Computed values

According to r2SCAN, Li<sub>3</sub>Pd<sub>4</sub>Ge [I4/mmm] has a real permittivity ε′ at 633 nm of -6.4 and an imaginary permittivity ε″ at 633 nm of 16.
According to r2SCAN, SrGe<sub>7</sub>P<sub>12</sub> [R-3] has a splitting of the top two valence bands of 0.42 eV.